DFT results

C4H12Cl2FeO4 (No. 14); r2SCAN+rVV10 (remark: without LO-TO splitting); maximum zone-center phonon frequency (no LO-TO splitting): 3462 cm-1
Cu2Mg2Sr3As4 (No. 164); DFT-r2SCAN (remark: without LO-TO splitting); maximum zone-center phonon frequency (no LO-TO splitting): 290 cm-1
La2FeO5 (Pnma); r2SCAN+U (remark: has imaginary modes; without LO-TO splitting); maximum zone-center phonon frequency (no LO-TO splitting): 717 cm-1
BaCaSe2 (R-3m); r2SCAN+rVV10 (remark: without LO-TO splitting); maximum zone-center phonon frequency (no LO-TO splitting): 211 cm-1
ordered Mg0.25Cd0.75S (No. 215); r2SCAN+rVV10 (remark: without LO-TO splitting); maximum zone-center phonon frequency (no LO-TO splitting): 339 cm-1
PtFeHf2Sb2 (No. 122); DFT-r2SCAN (remark: without LO-TO splitting); maximum zone-center phonon frequency (no LO-TO splitting): 262 cm-1
BaBi2Te4 (Cmcm); r2SCAN+rVV10 (remark: has imaginary modes; without LO-TO splitting); maximum zone-center phonon frequency (no LO-TO splitting): 137 cm-1
GaRhCoMn (No. 216); DFT-r2SCAN (remark: without LO-TO splitting); maximum zone-center phonon frequency (no LO-TO splitting): 258 cm-1